formula  space group  theory  theoretical band gap [eV]  experimental value
P10 Si7 Sr1  P1, No. 1  HSE06  1.36  -
Al4 O7 Sr1  C2/c, No. 15  DD-RSH-CAM with spin-orbit coupling  8.05  Al4 O7 Sr1 (C2/c): optical gap = 5.11 eV (powder, doped with 15% Dy3+, combustion synthesis, UV absorption)
Ga1 P1  -  DD-r2SCANH with spin-orbit coupling  2.32  band gap = 2.26 eV (cubic, 300 K)
N4 Si1 Sn1 Zn2  Pmn2₁, No. 31  HSE06  2.59  -
As1 B1 O3 Sr3  P6₃/mmc, No. 194  HSE06  2.78  -
Mn3 Nb6 O11  P3̄m1, No. 164  HSE06  1.30  -
As1 Ga1  -  HSE06  1.45  band gap = 1.4 eV (zincblende)
PaPb3  Pm-3m  r2SCAN  0.00  -